Simulation summary

Within r²SCAN+rVV10, a surface Ru atom (bonded to 9 Ru, and to Br of the adsorbate; 1.2 Å below the adsorbate-free surface's top heavy atom) beside intact adsorbed HBr on Ru(0001), with a quarter layer of O in hcp hollows (2×2) (coverage 0.99 per nm²) (remark: at best metastable, as a reacted form is lower) is found to have a Ru-Ru bond length (min) of 2.58 Å, a maximum Ru–Ru bond length of 2.72 Å and a distance from surface Ru to the bonded Br atom of the adsorbate of 2.65 Å.